Computed values

ScNiAs [P-62m], pair: As Ni by a learned potential -> cost of the cheapest exchange of two atoms by a learned potential, in cells that it relaxed and DFT didn't 2.74 eV, height of the lowest other order in the smallest cells, or in any if it lies clearly below the crystal, by a learned potential, in cells that it relaxed and DFT didn't 168 meV per atom
LaZnSn [P-6m2], pair: Sn Zn by a learned potential -> cost of the cheapest exchange of two atoms by a learned potential, in cells that it relaxed and DFT didn't 0.69 eV, height of the lowest other order in the smallest cells, or in any if it lies clearly below the crystal, by a learned potential, in cells that it relaxed and DFT didn't -35 meV per atom